Calculated properties

Formula & Symmetry & System & experiment & Method & Result \\
\hline
Eu$_{7}$Er$_{8}$YTe$_{16}$ (europium erbium yttrium telluride) & R-3m & - & - & r2SCAN+rVV10 & bulk elastic modulus 57 GPa \\
Zr$_{2}$TaTe$_{6}$ (zirconium tantalum telluride) & C2/m & - & - & r2SCAN+rVV10 & magnetic moment 0.00 Bohr magnetons per atom \\
PdGa$_{6}$ intermetallic & Cmcm & (110)-oriented surface & - & r2SCAN meta-GGA & WF 4.20 eV \\
Cd$_{2}$OS & I-42d & - & - & DD-RSH-CAM with spin-orbit coupling & calculated bandgap energy 1.79 eV \\
thallium(III) oxide & P2$_{1}$/m & - & Tl2O3 (Ia-3): formation enthalpy -97.5 kcal/mol (298 K) & r2SCAN meta-GGA & ΔE$_{f}$ -0.69 eV/atom \\
Cu$_{2}$GeTe$_{2}$S & Imm2 & - & - & HSE06 hybrid DFT & calculated bandgap energy 0.00 eV \\
Ti$_{4}$V$_{7}$MoO$_{28}$ (titanium vanadium molybdenum oxide) & P1 & - & - & HSEsol & V/N 15.6 Å3/atom \\
Er$_{5}$NiS$_{4}$ (erbium nickel sulfide) & I4/m & - & - & r2SCAN meta-GGA & bulk elastic modulus 90 GPa \\
zirconium molybdate & C2/m & Y-for-Zr substitution & - & the study of a defect in HSE06 (with r2SCAN+rVV10's lattice and size correction) & donor level below the CBM (HSE06) 3.26 eV; HSE06 acceptor ionisation energy of the defect, measured from the top of the valence band 1.17 eV; depth of the deepest CTL from the closest band edge (HSE06 hybrid functional) 1.17 eV \\
TaMoB$_{3}$ (tantalum molybdenum boride) & Cmcm & (131)-oriented surface & - & r2SCAN meta-GGA & WF 4.54 eV \\
gamma′-gallium selenide & R-3m & - & GaSe (layered): band gap 2.05 eV (300 K, direct); GaSe (ε, P-6m2): smallest direct gap 2.03 eV (single crystal, optical absorption) & HSE06 hybrid DFT & calculated min. direct gap 1.70 eV; calculated E$_{g}$ (with SOC) 1.67 eV \\
ZrTiZn$_{2}$ intermetallic & P4/mmm & (001)-oriented surface & - & r2SCAN meta-GGA & surface energy per unit area 2.08 J/m2 \\